DFT results

Crystal & Space group & Case & Functional & Remark & Effective mass of electrons [mₑ] \\
\hline
SrAl2HfO6 & P4/mmm & under 6 GPa pressure & mBJ & - & 0.72 \\
Mg2TiGeO6 & R3 & (0001) biaxial strain, ε = -0.5% & BLYP & - & 1.33 \\
ordered ZnS0.5Se0.5 & P3m1 & - & MS2 & - & 0.15 \\
Sc5GaN6 & C2/m & - & RPBE & - & 0.27 \\
La2FeHfS6 & Fm-3m & - & MS2 & - & 0.36 \\
Sn2SbVO6 & Amm2 & keeping the Sn2SbNbO6 lattice & r²SCAN+rVV10 & doubtful & 0.47 \\
Zr8O13 & R-3 & - & PBE & doubtful & 0.75 \\
rhombohedral YOF & R-3m & -2.4% biaxial strain in the (0001) plane & PBEsol & - & 1.31 \\